Calculated properties

At the transition-state theory on rev-vdW-DF2//r2SCAN+rVV10 (no better than guessing on published processes) level, the initial uptake of SiH4 with no inhibitor on Si0.5Ge0.5(100)-(2×1), with one Cl on each dimer atom versus amorphous SiO2 with 4.1 OH per nm² (p_precursor = 10 Pa) (remark: this method missed its lab check on sticking probabilities; first steps on ideal surfaces, not a film's selectivity; one patch of a glass that a learned potential made; the limits are for a further step that takes 1 s or no time; the slab has a lower form; this approach missed its lab check on selectivity) shows a lower bound on the uptake rate ratio of chlorine-terminated SiGe to SiO2 at 400 °C (in orders of magnitude) of -8.4, a lower bound on the uptake rate ratio of chlorine-terminated SiGe to SiO2 at 500 °C (in orders of magnitude) of -9.0, a lower bound on the uptake rate ratio of chlorine-terminated SiGe to SiO2 at 600 °C (in orders of magnitude) of -9.5, an upper limit of log10 uptake-rate selectivity for Cl-terminated SiGe over SiO2 at 400 °C of 0.5, an upper limit of log10 uptake-rate selectivity for Cl-terminated SiGe over SiO2 at 500 °C of 0.5 and an upper limit of log10 uptake-rate selectivity for Cl-terminated SiGe over SiO2 at 600 °C of 0.6.